Compound	Theory	Result
R-3m NaHF2(01-12) on R-3c Al2O3(01-12)	r2SCAN+rVV10 with HSE06 band edges	valence-band edge of NaHF2 above that of Al2O3 -4.43 eV; conduction-band edge of NaHF2 above that of Al2O3 -3.22 eV
P63/mmc Na3As(0001) on P-3m1 BaMg2As2(0001)	r2SCAN+rVV10 with HSE06 band edges	valence-band edge of Na3As above that of BaMg2As2 -0.299 eV; conduction-band edge of Na3As above that of BaMg2As2 -1.16 eV